DFT results

compound & system & method & remark & transition-state energy relative to the isolated neutral passivated site and gas-phase H$_2$ [eV] \\
\hline
Ge dangling bond backed by two Si and one Ge near the interface of SiO$_2$ on relaxed Si$_{0.5}$Ge$_{0.5}$(001) & 0.9 Å into the Si0.5Ge0.5 from interface 1, total charge 0, reaction: Ge-H + H′2 → Ge-H′ + HH′ & r2SCAN+rVV10 & one path at one site in one model; HSE06 and r2SCAN have different tops; the same calculation in HSE06 missed its lab check & 3.23 \\
near-interface Ga dangling bond with three N back-bonds at SiO$_2$ on both polar faces of Al$_{0.25}$Ga$_{0.75}$N & 0.6 Å into the Al0.25Ga0.75N from interface 1, the metal face, (0001), of Al0.25Ga0.75N against SiO2, total charge 0, reaction: Ga-H + H′2 → Ga-H′ + HH′ & HSE06 & one path at one site in one model; more than one step, with one saddle converged; not checked against measurements & 0.61 \\